crystal; symmetry; functional; near-Fermi-level density of states (DOS, window half-width ≈ 0.2 eV) [states/eV per atom]
orthorhombic Sc2AuZnGe2; Pmm2; DFT-PBEsol; 0.444